Q: What does HSE06+D3(BJ) give for a H(i)[0] center in HfI4 (hafnium(IV) iodide) (space group P-1) (Hf-rich environment, 30 atoms per supercell) (remark: doubtful: it includes the strain energy of another functional's geometry)?
A: The defect formation energy is 1.9 eV.

Task: estimate the PBEsol result for a Ta(Mo) center (site 2 of 3) in ordered W0.25Mo0.75S0.5Se1.5 (space group Pm) (substituted fraction x = 1/6) (remark: doubtful: the moment doesn't fit the electron count, so bands are partly filled on this k-mesh).
Answer: net spin moment of the cell 0.622 μB and largest spin moment on one atom 0.141 μB

Q: What does SevenNet-0 (machine-learned potential) give for ZrNbGa (space group I4/mmm) (remark: without LO-TO splitting)?
A: The top optical phonon is 205 cm-1.

Task: estimate the PET-OMAD-S (machine-learned potential) result for a Ge(Pt) center in AlCuPt2 (space group P4/mmm) (substituted fraction x = 1/16).
Answer: substitution energy 1.6 eV